Calculated properties

| Formula | Case | Functional | Remark | Result |
|---|---|---|---|---|
| bare Ge(100), with buckled dimers (p(2×2)) | etch step COF2(g) → COF (on 1 Ge) + F (on 1 Ge) (COF2 breaking its C-F bond), 1.28 nm² cell | r2SCAN+rVV10 | not checked against measurements; the path starts from an adduct; the saddle covers only a later part of the step | intrinsic activation barrier (referenced to the adsorbed reactants) 0.26 eV; TS energy relative to isolated reactants -0.31 eV; effective activation energy E_a,eff (greatest rise from any state to any later state) 0.26 eV |
| a-SiO2 at a surface coverage of 4.1 OH/nm² | reaction O-H* + O-B(OEt)2* → (O)2B(OEt)* + EtOH (later ligand exchange; following O-H* + B(OEt)3 → O-B(OEt)2* + EtOH; the grafted B is bonded to one O of the surface), 1.45 nm² cell | r2SCAN+rVV10 | this method missed its lab check on barriers; one patch of a glass that a learned potential made | activation energy 0.94 eV; activation barrier for the reverse reaction, starting from the adsorbed products 0.31 eV; overall barrier for reaction and desorption, taken as the largest uphill energy difference from any earlier to any later state 1.04 eV |
| Si(110) with a monolayer of H (one on each outermost Si atom) | etch step (*Si)(*SiH)2SiI + I2(g) → (*Si)(*SiH)SiI2 + *SiHI (I2 breaking the Si-Si chain bond), 1.25 nm² cell | RPBE//r2SCAN+rVV10 | r2SCAN+rVV10 missed its lab check on barriers; a lower path may exist | intrinsic activation barrier (referenced to the adsorbed reactants) 2.94 eV; TS energy relative to isolated reactants 2.92 eV; reverse barrier height 0.41 eV |
| F/NH-terminated β-Si3N4(0001) (6.0 F/nm², 6.0 NH/nm²) | etch step (*N)2(*NH)SiF + CF4(g) → (*N)2SiF2 + *NH(CF3) (CF4 breaking the Si-N back bond (to *NH)), 1.50 nm² cell | r2SCAN+rVV10 | this method missed its lab check on barriers; a structure isn't fully relaxed | intrinsic activation barrier (referenced to the adsorbed reactants) 4.45 eV; TS energy relative to isolated reactants 4.17 eV; reverse activation barrier measured from an intermediate state 1.60 eV; effective activation energy E_a,eff (greatest rise from any state to any later state) 4.45 eV |